## amorphous Si3N4 with surface densities of 4.3 NH2 and 4.3 NH per nm², reaction N-H* + Ru(EtCp)(dmpd) → N-Ru(dmpd)* + EtCpH (Ru(EtCp)(dmpd) = (2,4-dimethylpentadienyl)(ethylcyclopentadienyl)ruthenium) at a full inhibitor layer of acetic acid (bound by AcOH + NH2* → C2H3O2* + NH3; 4.3 per nm²), 1.16 nm² cell
optB88-vdW//r²SCAN+rVV10 results
remark: not checked against measurements; its edge-sharing tetrahedra may be unusually reactive; one patch of a glass that a learned potential made; the slab has a lower form
energy of the separated products relative to the separated reactants: 1.96 eV